First-principles data

Q: What does r2SCAN+rVV10 give for ordered Mg₀.₂₅Cd₀.₇₅S [Pm3̄m]?
A: The calculated smallest direct band-gap energy E_g,dir is 1.55 eV.

Task: estimate the DFT-HSE06 result for Ba3Sc2O5F2 [I4/mmm].
Answer: calculated smallest direct band-gap energy E_g,dir 4.23 eV, calculated band gap with SOC 4.23 eV, crystal density 5.19 g/cm^3 and formation energy ΔE_cp relative to the most competing phases 65 meV/atom

Task: estimate the DFT-HSE06 result for CaHfO3 [P42mc].
Answer: calculated smallest direct band-gap energy E_g,dir 5.99 eV

Task: estimate the DFT-HSE06 result for ordered Mg₀.₅Cd₀.₂₅Zn₀.₂₅S [Pmn2₁].
Answer: calculated smallest direct band-gap energy E_g,dir 3.55 eV

Q: What does DFT-HSE06 give for La2CuNbO6 [P21/c]?
A: The calculated smallest direct band-gap energy E_g,dir is 2.74 eV and the calculated band gap with SOC is 2.72 eV.

Task: estimate the DFT-HSE06 result for Hg₂SiO₄ [Fddd].
Answer: calculated smallest direct band-gap energy E_g,dir 3.23 eV, calculated band gap with SOC 3.24 eV, crystal density 7.76 g/cm^3 and formation energy ΔE_cp relative to the most competing phases 8 meV/atom

Q: What does DFT-HSE06 give for Na₂CaCu₂Si₂Se₆ [C2]?
A: The calculated smallest direct band-gap energy E_g,dir is 3.01 eV and the calculated band gap with SOC is 2.91 eV.

Q: What does DFT-HSE06 give for TiSi₄O₁₀ [I4̄]?
A: The calculated smallest direct band-gap energy E_g,dir is 6.40 eV, the crystal density is 2.08 g/cm^3 and the formation energy ΔE_cp relative to the most competing phases is 18 meV/atom.